Computed values

Calculations on pyrochlore Ti₂Lu₂O₇ [Fd3̄m] with DFT-PBE yield a calculated direct gap E_g,dir of 2.657 eV.
With PET-OMat-S (machine-learned potential), we obtain for CoZnMn₂Ge₂ [P6̄m2] (remark: without LO-TO splitting) a maximum zone-center phonon frequency (no LO-TO splitting) of 259 cm-1.